First-principles data

At the transition-state theory on optB88-vdW//r2SCAN+rVV10 level, the reaction C2H3O2* + H2O → AcOH + OH* at a full inhibitor layer of acetic acid (bound by AcOH + OH* → C2H3O2* + H2O; 3.4 per nm²) on a-SiO2 slab with 4.1 surface OH per nm² (in-plane cell area 1.45 nm², pressure of the gas 10 Pa) (remark: r2SCAN+rVV10 missed its lab check on layers' densities and losses; one patch of a glass that a learned potential made; the saddle covers only part of the step; the slab has a lower form) shows a Arrhenius activation energy of the reaction from the adsorbed state (250 °C) of 0.50 eV, a log10 of the rate constant of the reaction from the adsorbed state in s⁻¹ (250 °C) of 6.8, a log10 of the reverse rate constant in s⁻¹ (250 °C) of 6.7 and a log10 of the reaction probability per collision (250 °C) of -4.5.
According to transition-state theory on optB88-vdW//r2SCAN+rVV10, the reaction O-H* + MoCl5 → O-MoCl4* + HCl at a full inhibitor layer of acetylacetone (enol) (bound by Hacac + OH* → C5H7O2* + H2O; 2.0 per nm²) on amorphous TiO2 with 4.1 OH per nm² (1.46 nm² cell, gas at 10 Pa) (remark: not checked against measurements; one patch of a glass that a learned potential made; with estimated vibrations) has a Arrhenius activation energy of the reaction from the adsorbed state (400 °C) of 0.28 eV, a log10 of the rate constant of the reaction from the adsorbed state in s⁻¹ (400 °C) of 9.8, a log10 of the reverse rate constant in s⁻¹ (400 °C) of 8.3 and a log10 of the reaction probability per collision (400 °C) of -0.2.
At the transition-state theory on HSE06-D3(BJ)//r2SCAN+rVV10 level, the reaction O-H* + HfCpCl3 → O-Hf(C5H5)Cl2* + HCl (HfCpCl3 = trichloro(cyclopentadienyl)hafnium) on β-Si3N4(0001) with 6.0 OH and 6.0 NH per nm² (1.50 nm² cell, gas at 10 Pa) (remark: r2SCAN+rVV10 missed its lab check on sticking probabilities; includes a surface proton's move; the slab has a lower form) shows a Arrhenius activation energy of the reaction from the adsorbed state (250 °C) of 1.03 eV and a log10 of the rate constant of the reaction from the adsorbed state in s⁻¹ (250 °C) of 3.2.
According to transition-state theory on HSE06-D3(BJ)//r2SCAN+rVV10, the reaction Si-H* + B2H6 → Si-B2H5* + H2 on Si(100)-(2×1) with H-Si-Si-H surface dimers (one H per dimer atom) (in-plane cell area 1.18 nm², pressure of the gas 10 Pa) (remark: r2SCAN+rVV10 missed its lab check on sticking probabilities; a lower path may exist; other bonds change too) has a Arrhenius activation energy of the reaction from the adsorbed state (250 °C) of 1.35 eV, a log10 of the rate constant of the reaction from the adsorbed state in s⁻¹ (250 °C) of -0.5, a log10 of the reverse rate constant in s⁻¹ (250 °C) of 11.9 and a log10 of the reaction probability per collision (250 °C) of -13.4.